Computed values

* (2×1)-reconstructed Si(100) surface with each dimer atom capped by a single Cl, etch step (*Si)2(*SiCl)SiCl + HCl(g) → (*Si)2SiCl2 + *SiHCl (HCl breaking the Si-Si dimer bond; doped with As; As in place of a subsurface Si, two bonds from the site), 1.18 nm² cell: r2SCAN+rVV10 (remark: a state is metallic, and so sensitive to the k-mesh) change in the cell's outward dipole (at the transition state, from the surface before the step) -0.16 e Å, Hirshfeld charge of the reacting Cl atom (at the transition state) -0.20 e, Hirshfeld charge of the reacting H atom (at the transition state) -0.04 e
* α-cristobalite SiO2(101) with a single-silanol density of 4.9 nm⁻², reaction Zr-O-H* + SiH3(NiPr2) → Zr-O-SiH3* + HNiPr2 (next cycle's ligand exchange; following O-H* + ZrCl4 → O-ZrCl3* + HCl and then O-ZrCl3* + H2O → O-ZrCl2(OH)* + HCl and then O-ZrCl2(OH)* + H2O → O-ZrCl(OH)2* + HCl and then O-ZrCl(OH)2* + H2O → O-Zr(OH)3* + HCl; the grafted Zr is bonded to one O and one OH of the surface), 1.63 nm² cell: r2SCAN+rVV10 change in the cell's outward dipole (after the step, with any gaseous product gone, from the surface before the step) -0.07 e Å